DFT results

crystal, space group, case, functional, remark, static dielectric constant
GaAl₂N₃, Imm2, under 20 GPa pressure, DFT (r2SCAN), -, 7.8
Bi2InTeSe3Cl, Cm, -, DFT (PBEsol), doubtful, 53.8
K₅AuO₂Te, P4/mmm, -, DFT (PBEsol), -, 7.6
TeSeO₆, R-3, +2.4% [0001] uniaxial strain, r2SCAN+D3(BJ)-ATM, -, 17.5